Hf2GaC (hafnium gallium carbide) (R-3m), ε_[11-20] = -1.5%, uniaxial
functional: hybrid DFT (HSE06)
calculated band gap E_g: 0.00 eV

Nb3WS8 (C2/m)
functional: optB86b-vdW
remark: doubtful: it includes the strain energy of another functional's geometry
E_form: -1.04 eV atom⁻¹

Hg2Al intermetallic (Cmmm)
functional: DFT (r2SCAN)
calculated band gap E_g: 0.00 eV

AgGaGeSe4 (I-4)
functional: DFT (r2SCAN)
unit cell dimension a: 5.833 Å
c lattice constant: 10.49 Å
ρ_calc: 5.267 g/cc
average nearest-neighbor distance ⟨d_NN⟩: 2.426 Å
minimum distance from Ag to its nearest neighbors: 2.650 Å
longest Ag bond length in the first coordination shell: 2.650 Å
measured: AgGaGeSe4 (tetragonal, I-42d): density = 5.389 g/cm³ (calculated from X-ray cell)

KSr4 intermetallic (R-3m)
functional: DFT-PBEsol
average DOS within approximately ±0.2 eV of the Fermi level: 1.078 states/eV per atom
G_H: 4.82 GPa
VRH Young's modulus: 12.51 GPa
c11: 22.64 GPa
c12: 6.44 GPa
c13: 2.39 GPa

ScPd2Ga2 intermetallic (P-3m1)
functional: DFT (r2SCAN)
c-axis resistivity scaling figure of merit (ρ_0λ): 9.421 10⁻¹⁶ Ω m²

Na2ScGaS4 (sodium scandium gallium sulfide) (I-4)
functional: PET-OMAD-S (machine-learned potential)
E_form: -1.24 eV atom⁻¹

GaAl2P3 (Imm2), -1% uniaxial strain along [100]
functional: DFT-PBEsol
calculated band gap E_g: 1.38 eV